| Compound | Space group | Functional | ε′(633 nm) | Imaginary relative permittivity (2nk) at 633 nm |
|---|---|---|---|---|
| Tl₃WO₇ | Cmcm, No. 63 | r²SCAN | 6.2 | 1.6 |
| BaMgPdGe2 | I-4m2 | r²SCAN | 3.9 | 14 |